Simulation summary

[HSE06] ordered K0.5Na0.5TlO(010) surface [Cm], 7.1 Å film: surface energy σ = 0.20 J/m^2
[GGA-PBEsol] BaSrPdAl(11-20) surface [R3m], 6.6 Å film: surface energy σ = 0.64 J/m^2
[r2SCAN+SOC] TaW [Fd-3m], (110) surface, 6.8 Å film: surface energy σ = 3.10 J/m^2
[HSE06] Y2C(001) surface [Fd-3m], 10.2 Å film (remark: doubtful: it includes the strain energy of another functional's geometry): surface energy σ = 0.90 J/m^2
[WC] BeHg3S4(100) surface [I-42m], 14.0 Å film (remark: doubtful: it includes the strain energy of another functional's geometry): surface energy σ = 0.71 J/m^2
[r2SCAN+D3(BJ)+SOC] ZrTa5Mo6(001) surface [Immm], 6.8 Å film (remark: doubtful: it includes the strain energy of another functional's geometry): surface energy σ = 3.42 J/m^2
[SG4] Au4InSi(100) surface [P-1], 8.9 Å film (remark: doubtful: it includes the strain energy of another functional's geometry): surface energy σ = 0.83 J/m^2
[MACE-MPA-0 (machine-learned potential)] HgGeSb2(110) surface [I-42d], 9.0 Å film: surface energy σ = 0.26 J/m^2
[r²SCAN] LiBeAs(11-20) surface [P63mc], 7.7 Å film: surface energy σ = 0.83 J/m^2
[r2SCAN+rVV10] Al5Si(10-10) surface [P-62m], 8.4 Å film (remark: doubtful: it includes the strain energy of another functional's geometry): surface energy σ = 1.21 J/m^2
[HSE06] ZnCN2(10-10) surface [R-3m], 9.3 Å film: surface energy σ = 0.75 J/m^2
[HSE06] Y2Ni2Se(11-20) surface [R-3m], 7.8 Å film (remark: doubtful: it includes the strain energy of another functional's geometry): surface energy σ = 1.23 J/m^2
[N12] Y5Ir4In(110) surface [P4/mmm], 9.4 Å film (remark: doubtful: it includes the strain energy of another functional's geometry): surface energy σ = 1.37 J/m^2
[r2SCAN+SOC] ScHfCu [I4mm], (110) surface, 4.4 Å film (remark: doubtful: it includes the strain energy of another functional's geometry): surface energy σ = 1.47 J/m^2
[r²SCAN] AuSnSb [P213], (001) surface, 10.0 Å film: surface energy σ = 0.44 J/m^2
[HSE06] Sc2HfIn3(101) surface [P4/mmm], 6.1 Å film (remark: doubtful: it includes the strain energy of another functional's geometry): surface energy σ = 1.36 J/m^2